Compound, Case, Functional, Remark, Result
D022 Al3Hf(112) under a thin melt-quenched Al2O3 layer, "52 atoms/nm² layer, averaged over 2 samples, 116 Å² surface cell", DFT (r2SCAN), a learned potential made the layer, mean Al–Al bond distance between adsorbed atoms and the substrate 2.74 Å; mean Al–O bond distance across the interface between added atoms and substrate 1.90 Å; mean Hf–Al bond distance across the interface between added atoms and substrate 2.95 Å; mean Hf–O bond distance across the interface between added atoms and substrate 2.18 Å
3C-silicon carbide, "iron at an interstitial site, q = +2, n_def = 1 × 10²⁰ cm⁻³, no scattering by free carriers", HSE06 (partly with r²SCAN force constants) + T-matrix and Boltzmann transport, the same calculation in r2SCAN missed its lab check on dopants that give free carriers; the defect's scattering is probably a little low; may not be converged in the phonon mesh, LTC at 300 K with the defect modelled as massless and altering only the interatomic force constants 368 W/(m K)
"Mg/Mo co-doped zinc-blende AlN (12.5% Mg and 4.17% Mo, as fractions of cation sites)", "zero stress, one Al₄₀Mg₆Mo₂N₄₈ special quasirandom structure (SQS)", r²SCAN+rVV10, -, CN_eff(N) 3.8; mean bond length around N 1.903 Å
a-InGaZnO₄ obtained at a quenching rate of 3 K ps⁻¹, "In atom (bonded to 5 O; to 6 O without the defect; 3.98 Å from the defect) at an O vacancy holding one H (charge +1; as H on metal; the missing O was bonded to 2 Ga and 1 Zn; nearest metals Ga at 1.8 Å, Ga at 2.0 Å, Zn at 2.7 Å, Zn at 2.9 Å and Zn at 3.2 Å)", DFT (r2SCAN), "not checked against measurements; a learned potential made the glass; without the cell's charged background, about 0.2 eV higher per unit of positive charge; with the core hole its sign may differ", initial-state In 1s core-level shift (CLS) from the mean In binding energy in the defect-free film 0.07 eV; initial-state In 1s core-level binding energy shift relative to the same atom in the defect-free structure 0.56 eV
gas-phase reaction MoOF4 + Si(NH2)(OSiH3)3 → MoO(NHSi(OSiH3)3)F3 + HF, second reactant: a molecular model of an amino group on oxide; surface modeled: silicon oxynitride, PW6B95-D3(BJ)//ωB97X-D3(BJ), not checked against measurements, H(TS) − H(separated reactants) at 298 K on the singlet (S = 0) surface 17.2 kJ mol⁻¹
amorphous HfO₂ surface bearing 6.7 OH groups per nm², "reaction [C4H10N]* + HfCp(NMe2)3 → NMe2* + [C4H10N]Hf(C5H5)(NMe2)2 (HfCp(NMe2)3 = (cyclopentadienyl)tris(dimethylamido)hafnium) at a full inhibitor layer of butylamine (bound by BuNH2 + OH* → C4H10N* + H2O; 4.2 per nm²), less one molecule per cell,, 1.19 nm² supercell", r²SCAN+rVV10, not checked against measurements; one patch of a glass that a learned potential made, ΔE_rxn (separated reactants → separated products) 0.31 eV
gaseous BO2, name: boron dioxide, CCSD(T)//ωB97X-D3(BJ), -, adiabatic electron affinity (AEA) 4.44 eV
entrance-channel complex of the gas-phase RhCl₃ + CH₃OH → Rh(CH₃O)Cl₂ + HCl protolysis, multiplicity = 1, r²SCAN-D4//ωB97X-D3(BJ), not checked against measurements; a ground state's spin is unsure, relative enthalpy ΔH at 298 K (isolated reactants taken as zero) -102.2 kJ mol⁻¹
amorphous In-Ga-Zn oxide (In:Ga:Zn = 4:1:1), "O atom (neighbours Zn at 1.93 Å (which has 4 O), Zn at 1.94 Å (4 O), In at 2.08 Å (5 O), In at 2.37 Å (6 O)), defect-free, quenched sample 1, 1 eV broadening, energy scale calibrated to ZnO's measured peak", r²SCAN with a full core hole, such values missed their lab check; a learned potential made the glass, photon energy at which the O K-edge absorption cross section first reaches 0.25 Mb 532.05 eV; intensity-weighted mean energy of the O K-edge absorption (528–548 eV) 538.45 eV; position of the 1st of 2 absorption peaks at the O K edge 534.5 eV; position of the 2nd of 2 oxygen K-edge absorption peaks 537.8 eV
gas-phase reaction SiMe2Cl2 + HF → SiMeFCl2 + CH4, -, transition-state theory on CCSD(T)//PBE0-D3(BJ), not checked against measurements; the barrier from the reactants' complex may be much higher, log10 of the rate per molecule in s⁻¹ at a co-reactant partial pressure of 100 Pa and 200 °C -15.8; log10 of the rate per molecule in s⁻¹ at a co-reactant partial pressure of 100 Pa and 300 °C -12.6; log10 of the rate per molecule in s⁻¹ at a co-reactant partial pressure of 100 Pa and 400 °C -10.3
gas-phase dissociative ionization e⁻ + AsH2(NHtBu) → AsH2⁺ + NHtBu + 2 e⁻, -, CCSD(T)//ωB97X-D3(BJ), not checked against measurements, thermodynamic threshold (T = 0 K) 11.87 eV
CaTiO₃ (perovskite), "(110) film clamped to the lattice of SrRuO3, space group Pna21", DFT (LDA), not checked against measurements, calculated electronic band gap 2.59 eV
"Pca2₁ Hf₀.₅Zr₀.₅O₂ with 3.12% Be on cation sites, compensated by vacancies on 1.56% of O sites", "zero stress, single Zr₁₆Hf₁₅BeO₆₃ SQS, homogeneous polarization switching via the tetragonal phase", r²SCAN+rVV10, not checked against measurements, "activation barrier for ferroelectric switching 40.6 meV per formula unit; reaction energy of polarization switching, E_final − E_initial, without dopant rearrangement 16.9 meV per formula unit; half the switched polarization along c 47.0 μC cm⁻²"
"initially bare TiN(100), then modified (N replaced by O: 8.4 per nm²)", "recoil ejection of Ti from the surface, kick along the outward normal to the Ti atom, which has 2 Ti-N and 3 Ti-O bonds to the surface and lies 0.36 Å below the highest atom, 0.71 nm² cell at 0 K, one trajectory after a recoil of 6.922 eV", r²SCAN molecular dynamics, -, peak pull-back force F_max(Ti) 2.78 eV/Å; upward displacement of the Ti atom at maximum force 1.41 Å; ejection angle from the surface normal as the Ti clears the surface 21 degrees; lateral KE of the ejected Ti as it comes clear 0.08 eV; total kinetic energy of the slab atoms at the moment the Ti comes clear 0.28 eV; maximum slab-atom displacement d_max as the Ti clears the surface 0.28 Å
"Ce-doped β-Ga₂O₃ (C2/m, 4.17% of Ga sites substituted, 1.6×10²¹ cm⁻³)", "uncharged dopants in a regular array, each next to 6 oxygen atoms, r2SCAN lattice as before doping, mirror-only site symmetry, SOC ignored", HSE06 on r²SCAN geometries, not checked against measurements, "conduction band velocity renormalization v/v_undoped at the nominal Fermi level for one electron per dopant (corrected for Brillouin-zone folding) 1; unfolded conduction band (CB) weight at the Fermi level for an electron density equal to the dopant density 92 %; Ce contribution to the conduction band at the energy reached by filling it with one electron per dopant 0.6 %; CB weight on replaced host atom (undoped, at E_F for n = N_dopant) 2.1 %"
"methylated amorphous SiO2 (a model of SiOCH), with 2.8 Si-CH3 and 1.4 OH per nm²", "reaction O-H* + Ru(EtCp)(dmpd) → O-Ru(EtCp)* + Hdmpd (Ru(EtCp)(dmpd) = (2,4-dimethylpentadienyl)(ethylcyclopentadienyl)ruthenium) at a full inhibitor layer of butylphosphonic acid (bound by BuPO3H2 + OH* → PC4H10O3* + H2O; 0.7 per nm²), 1.45 nm² cell", r²SCAN+rVV10, one patch of a glass that a learned potential made; the slab may have a lower form, QTAIM charge of the reacting O atom at the transition state -1.42 e; QTAIM charge of the reacting H atom at the transition state 0.46 e; QTAIM charge of the reacting Ru atom at the transition state 0.81 e; QTAIM charge of the reacting C atom at the transition state -0.17 e